Computed values

| Crystal | Symmetry | Case | Method | Result |
|---|---|---|---|---|
| Sc2NiAs | Amm2 | (010) surface, 3.7 Å film | BEEF-vdW | electron work function 3.47 eV |
| MnCo4Al5 | P4/mmm, #123 | (1 1 0) surface plane, 8.0 Å slab | PBEsol | mean distance to the closest neighbouring atom 2.416 Å; vertical distance between the film's topmost and bottommost nuclei 6.230 Å; smallest interatomic separation 2.377 Å |
| Heusler FeCo2Ge | Fm-3m | Mg substituting for Fe, 1 in 8 | r2SCAN+rVV10 | substitutional energy 0.25 eV |
| Pt3Al | I4/mcm | Mg substituting for Al, 1 in 8 | HSE06 | substitutional energy 0.83 eV |
| Sc2Co3Al | R-3m, #166 | Si_Al, 1 out of 4 | v2-sregTM | electronic DOS in a window of about ±0.4 eV centered on the Fermi energy 1.132 states/eV per atom |
| Al4S4TeSe | Cm | - | r2SCAN+D3(BJ) | bulk modulus 31 GPa |
| HfMoAs | P-62m, #189 | (10-10) surface plane, 6.1 Å slab | PBEsol | electronic DOS in a window of about ±0.2 eV centered on the Fermi energy 0.729 states/eV per atom |
| FrLiWO4 | I-4, #82 | Zn_Li, 1 out of 4 | HSE06 | calculated largest eigenvalue gap in the neighborhood of the Fermi level 5.658 eV; calculated E_gap (HOMO-LUMO) 0.000 eV |